Q: What does r2SCAN+D3 give for 413 MAX phase Ti4AlN3 (remark: the same as without the splitting, since it is a metal in r²SCAN+D3)?
A: The highest Γ phonon frequency (with NAC) is 626 cm-1.